Simulation summary

At the GGA-PBEsol level, AgAlSnTe2S2 (C2, monoclinic) shows an enthalpy of formation of -0.38 eV atom⁻¹.
According to vdW-DF2, LaAuOS (Cmme) has an enthalpy of formation of -2.27 eV atom⁻¹.
At the GGA-PBEsol level, YbPdAu4 (F-43m) (remark: doubtful: two programs disagree under PBEsol) shows an enthalpy of formation of -0.42 eV atom⁻¹.
According to PET-OMat-S (machine-learned potential), Pt4Ag (R-3m, rhombohedral) has an enthalpy of formation of -0.01 eV atom⁻¹.
At the WC level, LaScO2S (P4mm, tetragonal) shows an enthalpy of formation of -3.17 eV atom⁻¹.
At the rVV10 level, TlCuSe (P4/nmm, tetragonal) shows an enthalpy of formation of -0.19 eV atom⁻¹. In the lab, it shows a formation enthalpy of -80.5 kJ/mol, or -0.278 eV/atom (298 K, EMF).
According to LDA, Sn3Ge8C (P3m1) has an enthalpy of formation of 0.37 eV atom⁻¹.
According to r²SCAN, CoNi5 (P4/mmm, tetragonal) has an enthalpy of formation of -0.01 eV atom⁻¹.
At the r²SCAN level, BaMgAg (I4/mmm, tetragonal) shows an enthalpy of formation of -0.18 eV atom⁻¹.
At the HSE level, Hf2InAlC (P4/mmm, tetragonal) (remark: doubtful: it includes the strain energy of another functional's geometry) shows an enthalpy of formation of -0.31 eV atom⁻¹.
At the LDA level, Hf4N2AsSb (P-6m2, hexagonal) shows an enthalpy of formation of -1.40 eV atom⁻¹.
According to vdW-DF-cx, BiSb3P4O4 (P1, triclinic) (remark: doubtful: it includes the strain energy of another functional's geometry) has an enthalpy of formation of -0.80 eV atom⁻¹.
At the optB88-vdW level, Ti5Ta (P-1, triclinic) (remark: doubtful: it includes the strain energy of another functional's geometry) shows an enthalpy of formation of 0.06 eV atom⁻¹.
According to HSE, CsKTlTaSe4 (I222, orthorhombic) has an enthalpy of formation of -1.07 eV atom⁻¹.
According to GGA-PBEsol, Sc3PdGa3Ge2 (P-62m, hexagonal) has an enthalpy of formation of -0.79 eV atom⁻¹.
At the HSE06+D3(BJ) level, ordered LaYTe0.5Se1.5At2 (Cm, monoclinic) shows an enthalpy of formation of -1.88 eV atom⁻¹.
According to SevenNet-0 (machine-learned potential), TlHSnF6 (P1) has an enthalpy of formation of -2.13 eV atom⁻¹.
At the AM05 level, TlRbBi2S4 (C2, monoclinic) shows an enthalpy of formation of -0.61 eV atom⁻¹.
At the HSE level, Zr3Ti3Ge2P (P-62m, hexagonal) shows an enthalpy of formation of -1.06 eV atom⁻¹.
According to rVV10, TiSe2I2 (C2/m, monoclinic) has an enthalpy of formation of -0.86 eV atom⁻¹.
According to GGA-PBEsol, Ag3Cu (Pm-3m, cubic) has an enthalpy of formation of 0.07 eV atom⁻¹.
At the MACE-MPA-0 (machine-learned potential) level, Sc2AsO (R-3m) shows an enthalpy of formation of -2.03 eV atom⁻¹.
At the PET-MAD-S 1.6 (machine-learned potential) level, TaW3Mo2 (Cmm2, orthorhombic) shows an enthalpy of formation of -0.03 eV atom⁻¹.
According to r²SCAN, MgInAlSe4 (I-4, tetragonal) has an enthalpy of formation of -1.05 eV atom⁻¹.